rock salt magnesium selenide (space group #225) was studied in LAK (remark: doubtful: it includes the strain energy of another functional's geometry), where its heat of formation equals -1.32 eV/atom. Experiment gives it a formation enthalpy of -272 kJ/mol, or -1.41 eV/atom (NaCl type (B1), 298 K).
Sn3Ge5 (space group #215) was studied in r²SCAN, where its volume equals 27.2 Å3/atom.
Within LDA, Ga6PAs5(010) surface (space group #8) (18.2 Å film) is found to have an electron affinity χ of 4.31 eV.
Within LDA, a 2D slab of Sb4SSe2Te3 (remark: doubtful) is found to have an ionization potential of 5.41 eV.
Within PBE+D3(BJ), a V_Se^0 center (next to 3 Hf) in HfZrSe4 (space group #164) (24-atom cell) (remark: doubtful: the moment doesn't fit the electron count, so bands are partly filled on this k-mesh) is found to have a total spin magnetic moment of the cell of 1.147 Bohr magnetons and a largest atomic spin magnetic moment of 0.134 Bohr magnetons.
LiNbO3-type zinc metagermanate(11-20) surface (5.1 Å film) was studied in PET-OMat-S+D3(BJ) (machine-learned potential), where its γ_surf equals 1.22 J m-2.
A (010) surface slab of Pt2GeSi (about 12 Å thick (on the ordered crystal's own axes)) was studied in PBEsol, where its density of states within about 0.2 eV of the Fermi energy equals 0.454 states/eV per atom.
Within PBEsol, Y4InAlN6 (space group P3m1) is found to have a cell parameter a of 3.353 Å and a lattice constant c of 16.03 Å.
Within PBE, Nb2VCN2(001) surface (space group #139) (13.4 Å film) (remark: doubtful) is found to have a γ_surf of 0.44 J m-2.
Within PBE, PbHfS3(010) surface (space group #62) (7.6 Å film) is found to have a computed E_gap of 1.93 eV.
Within PET-OMat-S (machine-learned potential), a Br_Te center in Sc6NiTe2 (space group #157) (1 in 6) is found to have a ΔE_sub of 1.06 eV.
Within r2SCAN+D3(BJ), a sheet of 2H-SnS2 (space group P-3m1) (1 layer) is found to have an electron affinity χ of 5.16 eV. Experimentally, SnS2 (P-3m1) has an electron affinity of 4.2 eV.